[HSE06] ZrO2:Y,Ti (P21/c monoclinic), Y on 12.5% and Ti on 6.25% of cation sites, compensating vacancies on 3.12% of O sites, relaxed lattice parameters and positions (zero stress), one Zr26Y4Ti2O62 SQS, no configurational averaging (remark: not checked against measurements): calculated band gap (counting any defect levels) = 4.68 eV
[HSE06] B4 ZnO, F–Cu complex (F_O–Cu_Zn), charge +1, spin 1/2, about Cs symmetry, nucleus: F with 3 Zn at 2.10 to 2.12 Å, part of the defect, 2.48 Å from the atom with the most spin (remark: in a test radical the isotropic part was over 25% off the all-electron value): isotropic ¹⁹F hyperfine coupling a = -14.2 MHz, axial ¹⁹F hyperfine coupling b (A∥ = a + 2b) = 2.98 MHz